Simulation summary

PBEsol on HSE06 geometries run on bixbyite In2O3 [Ia-3], vacancy of In, charge +2, spin 3/2, on the In site with 6 O at a mean 2.19 Å, about C2 symmetry, nucleus: In with 5 O at 2.10 to 2.19 Å, 4.57 Å from the atom with the most spin, mean of 2 alike (remark: a lower, rearranged state exists; the state is in doubt; the ground state is unsure; not a gapped ground state in this method) finished: C_Q(¹¹⁵In) = 279 MHz, Voronoi spin population of the atom = 0.000 electrons